When Nd2CuO4 (neodymium cuprate) (I4/mmm, #139) is calculated with PW91, the net spin moment is 0.8 Bohr magnetons per atom. When RhCo (P3m1, #156) (biaxial ε∥ = -1.2%, (0001) plane) is calculated with DFT (PBEsol), the net spin moment is 0.8 Bohr magnetons per atom.